| formula | symmetry | system | theory | cutoff frequency for 50% of the phonon heat transport in 100 nm grains [cm⁻¹] | cutoff frequency for 90% of the phonon heat transport in 100 nm grains [cm⁻¹] |
|---|---|---|---|---|---|
| AgCoPdO4 | Imma | absolute temperature 600 K | r2SCAN+U | 167 | 339 |
| CsBeCrSe3 | Cmcm | absolute temperature 300 K | r2SCAN+rVV10 | 78 | 181 |
| SrV2(P2O7)2 | P-1 | absolute temperature 600 K | r2SCAN+U | 103 | 530 |
| Cu2CdSiSe4 | Pmn21 | at 300 K | r2SCAN | 34 | 76 |
| Cs3BiSe3 | P213 | at 300 K | r2SCAN+rVV10 | 15 | 59 |
| SrRuO3 | P2_1/m | absolute temperature 600 K | r2SCAN | 96 | 285 |
| GeSbTe3 | R-3 | at 600 K | r2SCAN+rVV10 | 29 | 66 |
| MnP2O6 | C2/c | absolute temperature 600 K | r2SCAN+U | 165 | 936 |
| Al2(HPO3)3 | P6_3/m | absolute temperature 300 K | r2SCAN | 72 | 207 |
| Na3Li3In2F12 | Ia-3d | at 300 K | r2SCAN | 44 | 410 |
| SrNb2O4 | Pbcm | absolute temperature 300 K | r2SCAN | 172 | 303 |
| brannerite-type MgV2O6 | - | absolute temperature 300 K | r2SCAN+rVV10 | 119 | 582 |